First-principles data

We ran PBE on K2Cu3Se3 (P4/nmm) and found that its net magnetic moment μ is 0.0 μB per atom.
When AlTlO2 (R32) is calculated with HSE06, the net magnetic moment μ is 0.0 μB per atom.
When 2H-CoAgO2 (P63/mmc) is calculated with r2SCAN+rVV10, the net magnetic moment μ is 0.0 μB per atom.
We ran r2SCAN on Cu2SrSi2 (I4/mmm) and found that its net magnetic moment μ is 0.0 μB per atom.